Calculated properties

Within DFT (r2SCAN), Cs$_{2}$NaGaF$_{6}$ (space group R$\bar{3}$m, no. 166) is found to have a hole mass (in the ab plane) of 32 m_e and a hole mass (along c) of 45 m_e.
Rb7Au3O2 (space group I4/mmm) was studied in DFT (r2SCAN), where its hole mass (in the ab plane) equals 1.1 m_e.